DFT results

H16Na2O12S (#2), +0.75% biaxial strain parallel to (001) / rVV10 / conduction-band effective mass 0.51 m0
stannite-type CuMn2InSe4 (I-42m), +1% uniaxial strain along [110], other dimensions held / DFT-r2SCAN / conduction-band effective mass 0.22 m0
Ag3PTe2S2 (Pc) / DFT-PBEsol / conduction-band effective mass 0.18 m0
MgPb3Se4 (P-43m) / DFT-r2SCAN / conduction-band effective mass 0.54 m0
fcc Ar (Fm-3m) / mTASK / conduction-band effective mass 0.61 m0; vs experimental value: electron mass 0.5 m_e (solid, from Wannier series of Xe impurity, impurity exciton spectra)
LaSn2BiO6 (R-3) / DFT-PBEsol / conduction-band effective mass 0.99 m0
AlInN4Y2 (#12) / DFT-r2SCAN (remark: doubtful) / conduction-band effective mass 0.49 m0
Mg2O4Sn (#164) / SCAN / conduction-band effective mass 0.35 m0
CBrN (R3m) / MVS (remark: doubtful) / conduction-band effective mass 1.03 m0
K2TlBr3 (Immm) / DFT-PBEsol (remark: doubtful) / conduction-band effective mass 0.65 m0
GaNaSe2 (#72) / SCAN / conduction-band effective mass 0.34 m0
KNaTa2O6 (Amm2) / DFT-PBEsol (remark: doubtful) / conduction-band effective mass 0.39 m0
I4KTl3 (#65) / DFT (LDA) (remark: doubtful) / conduction-band effective mass 0.27 m0
C22H14N2 (P21/c), at 2 GPa / optB86b-vdW / conduction-band effective mass 1.36 m0
CdHfKS4Tl (#23) / TASK / conduction-band effective mass 0.87 m0
Mg2O6PbZr (#146), (0001)-plane biaxial strain: +3%, cell clamped out of plane / DFT-r2SCAN / conduction-band effective mass 0.55 m0